DFT results

Crystal	Space group	System	Functional	Remark	r²SCAN barrier height Eb for dissociative chemisorption of gaseous H2S [eV]
Pt-Be-Zn compound Pt3Be2Zn	P4/mmm, No. 123	(001) surface plane	DFT (r2SCAN)	on (001), with the saddle 0.21 eV below the gas	0.00